Simulation summary

crystal & symmetry & system & functional & remark & result \\
\hline
monoclinic HfO$_2$ & P2$_1$/c, No. 14 & tungsten-on-hafnium substitution, spin magnetic moments of 2 and 3 μB in charge states 0 and -1, respectively & DD-r2SCAN + one-dimensional multiphonon theory with HSE06 coupling & other routes probably dominate; such values missed their lab check badly, and real capture can be far faster & direct MPE electron capture cross section at 300 K (initial charge 0) 8.2e-17 cm² \\
4H-SiC & P63mc & interstitial Au, net spin 0 μB at charge +1 and 1 μB at charge 0, in a metastable form at charge +1 & HISS + one-dimensional multiphonon theory with HSE06 coupling & one charge is never the lowest (negative U); from an extrapolated curve; such values missed their lab check badly, and real capture can be far faster & direct MPE electron capture cross section at 300 K (initial charge +1) 1.3e-14 cm² \\
beta-Si3N4 & P63/m & interstitial Rh, net spin 1 μB at charge 0 and 0 μB at charge -1 & r2SCAN + one-dimensional multiphonon theory with HSE06 coupling & the carrier changes its orbital on the way; such values missed their lab check badly, and real capture can be far faster & direct MPE electron capture cross section at 300 K (initial charge 0) 8.9e-18 cm² \\
wurtzite GaN & P6$_3$mc, No. 186 & antimony-on-nitrogen substitution, spin magnetic moments of 1 and 2 μB in charge states +3 and +2, respectively & HISS + one-dimensional multiphonon theory with HSE06 coupling & the spin is unsure; a lower electronic state was found; one vibration describes it poorly; the repulsion is overstated; such values missed their lab check badly, and real capture can be far faster & hole capture cross section by direct multiphonon emission at 300 K for the defect in charge state +2 3.9e-21 cm² \\
InGaZnO4 & P2/m & vacancy of Zn, with its cations ordered, net spin 0 μB at charge 0 and 1 μB at charge -1, in a metastable form at charge 0 & DD-r2SCAN + one-dimensional multiphonon theory with HSE06 coupling & one charge is never the lowest (negative U); may be a broken-symmetry spin state; the carrier changes its orbital on the way; from an extrapolated curve; near or past the s-wave limit, so it only shows fast capture; such values missed their lab check badly, and real capture can be far faster & hole capture cross section by direct multiphonon emission at 300 K for the defect in charge state -1 6.1e-13 cm² \\